Task: estimate the r2SCAN meta-GGA result for Si_i⁰ in orthorhombic ordered Sn0.2Si0.8 in Imma (Si-rich environment, 50 atoms per supercell) (remark: doubtful).
Answer: defect formation enthalpy ΔH_f 3.65 eV

Q: What does rev-vdW-DF2 give for Va_Se⁰ (site 2 of 4) in triclinic ordered Cd0.875Hg0.125S0.5Se0.5 in P1 (32-atom supercell, elemental reference states) (remark: doubtful: it includes the strain energy of another functional's geometry)?
A: The defect formation enthalpy ΔH_f is 2.39 eV.

Q: What does PET-MAD-S 1.6 (machine-learned potential) give for Va_In⁰ in hafnium indium carbide MAX phase (32-atom supercell, elemental reference states)?
A: The defect formation enthalpy ΔH_f is 2.57 eV.

Q: What does r2SCAN meta-GGA give for Va_Ir⁰ in rhombohedral La8Ir3RhAu3 in R-3m (30-atom supercell, elemental reference states)?
A: The defect formation enthalpy ΔH_f is 1.87 eV.

Task: estimate the AM05 result for Va_S⁰ (next to 2 Au) in monoclinic LaAuS2 in Pc (32-atom supercell, elemental reference states) (remark: doubtful: it includes the strain energy of another functional's geometry).
Answer: defect formation enthalpy ΔH_f 2.21 eV

Q: What does r2SCAN+rVV10 give for Va_Zr⁰ in monoclinic In2MnZr2S6 in C2/m (33-atom supercell, elemental reference states) (remark: not the ground state; doubtful: it includes the strain energy of another functional's geometry)?
A: The defect formation enthalpy ΔH_f is 6.75 eV.

Q: What does GGA-PBEsol give for Va_Ba⁰ in monoclinic BaRuCoO5 in C2/c (32-atom supercell, elemental reference states) (remark: doubtful)?
A: The defect formation enthalpy ΔH_f is 6.86 eV.

Q: What does HSE06 hybrid DFT give for Va_S⁰ (site 2 of 3) in monoclinic Sc8P3S4 in C2/m (30-atom supercell, elemental reference states) (remark: doubtful: it includes the strain energy of another functional's geometry)?
A: The defect formation enthalpy ΔH_f is 5.08 eV.

Task: estimate the DFT-LDA result for a neutral La vacancy in LaBiO3 in P21/c (40-atom cell, from the pure elements) (remark: doubtful: it includes the strain energy of another functional's geometry).
Answer: defect formation enthalpy ΔH_f 9.36 eV

Q: What does r2SCAN meta-GGA give for Va_Co⁰ in orthorhombic MgZrCo in Cmcm (36-atom supercell, elemental reference states) (remark: doubtful: it includes the strain energy of another functional's geometry)?
A: The defect formation enthalpy ΔH_f is 0.95 eV.

Task: estimate the HSE06 hybrid DFT result for a neutral C-on-Si antisite (site 4 of 4) in TaSi2C3 in Cm (36-atom cell, from the pure elements) (remark: doubtful: it includes the strain energy of another functional's geometry).
Answer: defect formation enthalpy ΔH_f 3.48 eV

Task: estimate the MACE-MPA-0 (machine-learned potential) result for a neutral Ga-on-In antisite (site 2 of 3) in ScIn6GaN8 in C2/m (32-atom cell, from the pure elements).
Answer: defect formation enthalpy ΔH_f -0.44 eV

Q: What does SOGGA give for Va_Sb⁰ in monoclinic In2BiSbTe4 in P2/m (32-atom supercell, elemental reference states) (remark: doubtful)?
A: The defect formation enthalpy ΔH_f is 0.13 eV.

Q: What does HSE06 hybrid DFT give for Va_Sr⁰ (3-fold site) in tetragonal Sr5BiAs2 in I4/mcm (32-atom supercell, elemental reference states) (remark: doubtful: it includes the strain energy of another functional's geometry)?
A: The defect formation enthalpy ΔH_f is 1.68 eV.

Q: What does DFT-LDA give for Va_Se⁰ in a sheet of Sn3S4Se2 (27-atom supercell, elemental reference states) (remark: doubtful: it includes the strain energy of another functional's geometry)?
A: The defect formation enthalpy ΔH_f is 1.44 eV.

Q: What does PET-OMAD-S (machine-learned potential) give for a neutral B interstitial in Zr3RuZn2 in P-3m1 (36-atom cell, from the pure elements)?
A: The defect formation enthalpy ΔH_f is 0.13 eV.

Task: estimate the HSE06 hybrid DFT result for a neutral Cd interstitial in Cd5ZnS2Te4 in P3m1 (48-atom cell, from the pure elements) (remark: doubtful: it includes the strain energy of another functional's geometry).
Answer: defect formation enthalpy ΔH_f 2.19 eV

Q: What does rVV10 give for Va_S⁰ (next to 3 Bi and 3 Pb) in trigonal Pb2Bi2S3Po2 in P-3m1 (36-atom supercell, elemental reference states)?
A: The defect formation enthalpy ΔH_f is 2.20 eV.

Task: estimate the MS-B86bl result for N_i⁰ in tetragonal Ba3Ge2Te6 in I4/mmm (33-atom supercell, elemental reference states) (remark: doubtful: it includes the strain energy of another functional's geometry).
Answer: defect formation enthalpy ΔH_f 2.02 eV

Q: What does PET-MAD-S 1.6 (machine-learned potential) give for Va_As⁰ (site 1 of 2) in tetragonal cadmium diarsenide (CdAs2) in P41212 (As-rich environment, 24 atoms per supercell)?
A: The defect formation enthalpy ΔH_f is 1.48 eV.

Q: What does HSE06 hybrid DFT give for Va_C⁰ (site 2 of 2) in trigonal Ti5NbC2N4 in P3m1 (48-atom supercell, elemental reference states) (remark: doubtful: it includes the strain energy of another functional's geometry)?
A: The defect formation enthalpy ΔH_f is 1.19 eV.

Task: estimate the r2SCAN meta-GGA result for a neutral F vacancy in MnF2 in Pbcn (24-atom cell, F-rich).
Answer: defect formation enthalpy ΔH_f 5.89 eV

Q: What does GGA-PBEsol give for Va_Pd⁰ (site 1 of 5) in tetragonal VPd14Ga in P4/mmm (32-atom supercell, elemental reference states)?
A: The defect formation enthalpy ΔH_f is 1.46 eV.

Task: estimate the SOGGA result for Va_Ga⁰ (site 1 of 6) in triclinic InGa6Sb7 in P1 (28-atom supercell, elemental reference states) (remark: doubtful: it includes the strain energy of another functional's geometry).
Answer: defect formation enthalpy ΔH_f 2.04 eV

Task: estimate the LAK result for H_i⁰ in rhombohedral HfTaC2 in R-3m (28-atom supercell, elemental reference states) (remark: doubtful: it includes the strain energy of another functional's geometry).
Answer: defect formation enthalpy ΔH_f 1.89 eV

Q: What does SOGGA give for Rh_Si⁰ in orthorhombic YRh2NiSi2 in Imma (36-atom supercell, elemental reference states) (remark: doubtful: it includes the strain energy of another functional's geometry)?
A: The defect formation enthalpy ΔH_f is 2.11 eV.

Task: estimate the r2SCAN meta-GGA result for Cl_Br⁰ in tetragonal RbTlClBr in P4/mmm (32-atom supercell, elemental reference states).
Answer: defect formation enthalpy ΔH_f -0.31 eV

Task: estimate the GGA-PBEsol result for Va_O⁰ in trigonal BaPtBiO6 in P312 (27-atom supercell, elemental reference states).
Answer: defect formation enthalpy ΔH_f 1.26 eV

Q: What does r2SCAN meta-GGA give for Nb_i⁰ in triclinic Nb2MoSe6 in P-1 (36-atom supercell, elemental reference states) (remark: doubtful: it includes the strain energy of another functional's geometry)?
A: The defect formation enthalpy ΔH_f is 0.11 eV.

Task: estimate the GGA-PBEsol result for Va_O⁰ (4-fold site) in rhombohedral Li2HfTeO6 in R3 (70-atom supercell, elemental reference states).
Answer: defect formation enthalpy ΔH_f 2.86 eV

Task: estimate the rMS-RPBEl result for Ge_i⁰ in monoclinic GeSi4C2 in Cm (42-atom supercell, elemental reference states) (remark: doubtful: it includes the strain energy of another functional's geometry).
Answer: defect formation enthalpy ΔH_f 2.34 eV

Task: estimate the vdW-DF-cx result for C_i⁰ in cubic MoRh7 in Fm-3m (Rh-rich environment, 32 atoms per supercell) (remark: doubtful: it includes the strain energy of another functional's geometry).
Answer: defect formation enthalpy ΔH_f 1.00 eV